Simulation summary

crystal; space group; case; method; result; lab value
CmZrO4; Fd-3m, no. 227; -; r²SCAN; heat of formation -3.3 eV atom⁻¹; -
NaLa5S8; I-4; -; r2SCAN+rVV10; magnetization M 0.0 μ_B/atom; -
tetragonal BaTiO3; P4mm, no. 99; -; HSE06 with spin-orbit coupling where it matters, over all directions; electron effective mass m* 0.68 m_e; electron mass = 6.5 m_e (n-type)
PdSiSe3; C2/m; -; G0W0 with spin-orbit coupling; calculated VBM–CBM gap 2.0 eV; -
celestite (SrSO4); -; carriers: electrons; HSE06 with spin-orbit coupling where it matters, over all directions; electron effective mass m* 0.49 m_e; -
LaPdZn; Pnma; -; r²SCAN; magnetization M 0.0 μ_B/atom; -
KAgIn2O4; P-3m1, no. 164; -; HSE; calculated VBM–CBM gap 2.2 eV; -
Rb7Er6IrS14; R-3, no. 148; -; r²SCAN; bulk modulus K 50 GPa; -
NaOH·H2O; P-1, no. 2; -; r2SCAN+rVV10; "shear modulus μ 17 GPa; E-modulus 43 GPa"; -
c-TiS2; -; -; r2SCAN+rVV10; "theoretical density 3.21 g/cc; energy relative to the most stable decomposition products 15 meV atom⁻¹; cohesive energy 5.19 eV atom⁻¹; total density of states (TDOS) at EF 0.03 per eV per atom"; "TiS2 (CdI2 type, P-3m1): cohesive energy = 326.2 kcal/mol; TiS2 (P-3m1): density = 3.22 g/cm³ (approximate)"
Y2Al2C3; C2/m, no. 12; -; HSE; "calculated smallest direct gap 0.87 eV; calculated electronic band gap Eg with SOC included 0.23 eV"; -
Co3Pt; P2/m; -; r²SCAN; "theoretical density 12.66 g/cc; cohesive energy 4.99 eV atom⁻¹; total density of states (TDOS) at EF 0.838 per eV per atom"; -